{"compound": "rutile SnO2", "space_group": "P42/mnm", "system": "Sb on Sn's site next to Zn on Sn's site, in its lowest form at each charge", "method": "hybrid DFT (HSE06)", "remark": "the supercell may bias an open shell's anisotropy; not checked against measurements", "ΔE_f (q = 0) at a hydrostatic volume change ΔV/V_0 = -1.5% [meV]": -21, "ΔE_f (q = 0) at a hydrostatic volume change ΔV/V_0 = +1.5% [meV]": 11, "ΔE_form (-2% biaxial strain, (001) plane, q = 0) [meV]": -13, "ΔE_form (+2% biaxial strain, (001) plane, q = 0) [meV]": -41, "E_form(ε = -1%) − E_form(ε = 0), uniaxial σ ∥ [100], q = 0, lowest-energy orientation [meV]": -1, "E_form(ε = +1%) − E_form(ε = 0), uniaxial σ ∥ [100], q = 0, lowest-energy orientation [meV]": -2}
{"compound": "zircon-type hafnium(IV) silicate", "system": "aluminum at the silicon position adjacent to aluminum at the silicon position, charge -1, spin 1/2, about Cs symmetry, nucleus: O with 1 Si at 1.63 Å and 2 Hf at 2.11 to 2.30 Å, 2.79 Å from the atom with the most spin, mean of 2 alike", "method": "hybrid DFT (HSE06)", "remark": "this charge is never the stable one", "isotropic ¹⁷O HFCC [MHz]": -4.74, "anisotropic part b of the ¹⁷O hyperfine interaction (A∥ = a_iso + 2b) [MHz]": -5.23, "oxygen-17 quadrupole coupling constant (QCC) [MHz]": 2.91, "EFG asymmetry (V_xx − V_yy)/V_zz": 0.89, "atomic spin population (Voronoi partitioning) [electrons]": 0.027, "s-orbital spin population in the atom's PAW sphere [electrons]": 0.001}